Calculated properties

Calculations on LiPdZn₂ (space group Fm3̄m, no. 225) (at 5 GPa) with PET-MAD-S 1.6 (machine-learned potential) yield a single-crystal elastic constant C11 of 108.3 GPa, a single-crystal elastic constant C12 of 111.0 GPa and a single-crystal elastic constant C44 of 70.06 GPa.
Calculations on H2O (space group Cmc21) with PBE+D4 yield a theoretical direct band gap of 5.776 eV. Measurements on H2O (ice, P63/mmc) find an optical gap of 7.4 eV (ultraviolet absorption edge).
With SevenNet-l3i5+D3(BJ) (machine-learned potential), we obtain for germanium carbide (space group P3m1, no. 156) (-1.5% biaxial strain in the (0001) plane) a cell volume per atom of 12 Å³ per atom.
With DFT (PBEsol), we obtain for MoPt (space group P4/mmm, no. 123) (on the lattice of CoPt) (remark: without LO-TO splitting) a maximum zone-center phonon frequency (no LO-TO splitting) of 272 cm-1.
Calculations on Cd₆S₂SeTe₃ (space group Cm, no. 8) with BLYP (remark: doubtful: it includes the strain energy of another functional's geometry) yield an enthalpy of formation of -0.5 eV per atom.
Calculations on Ge₃Si (space group P3m1, no. 156) (+6.75% shear strain between [0001] and [11-20]) with DFT (PBEsol) yield an average nearest-neighbor distance of 2.413 Å, a shortest Si–X distance (X in the first shell) of 2.403 Å and a longest Si–neighbour distance in the first coordination sphere of 2.437 Å.
With DFT (r2SCAN), we obtain for zinc aluminate spinel (+2.4% biaxial strain in the (001) plane, other dimensions held) a CBM effective mass of 0.35 mₑ.
With DFT (LDA), we obtain for TiAlO₃ (space group R3c, no. 161) a magnetization M of 0.2 μB/atom.
With DFT (r2SCAN), we obtain for Mg₅ZnS₆ (space group C2/m, no. 12) (+2% uniaxial strain along [100]) a longest S–neighbour distance in the first coordination sphere of 2.627 Å and a ⟨ε⊥⟩ of -0.426 %.
With MACE-MPA-0 (machine-learned potential), we obtain for GaB₅P₆ (space group Cm, no. 8) (+1.5% biaxial strain in the (001) plane, other dimensions held) an energy difference ΔE with respect to the unstrained lattice of 5.438 meV/atom and an average of the two in-plane principal stresses (tension taken as positive) of 4.366 GPa.
Calculations on BaAl₂TiO₆ (space group P4/mmm, no. 123) with SCAN yield an orientationally averaged effective hole mass (harmonic average) of 1.910 mₑ.
With DFT (PBEsol), we obtain for RePdAgIn (space group F-43m) (on the lattice of MnPdAgIn) a minimum optical phonon frequency ω_min at the Γ point (imaginary modes negative) of 108.0 cm-1.
Calculations on Cr₇AgO₁₂ (space group Im3̄, no. 204) with PBE+U yield a magnetization M of 0.9 μB/atom.
Calculations on CrPd3 (space group R-3m) with vdW-DF (remark: not the ground state; doubtful) yield a magnetization M of 0.4 μB/atom.
With DFT (r2SCAN), we obtain for tin(IV) oxide (space group Pbca, no. 61) a theoretical energy gap of 2.0 eV. In experiments on SnO2 (phase not stated), the band gap is 3.6 eV (macroscopic bulk).
Calculations on layered Li₂MnO₃ (+1.6% uniaxial strain along [010]) with DFT (LDA) (remark: doubtful) yield a CBM effective mass of 3.65 mₑ.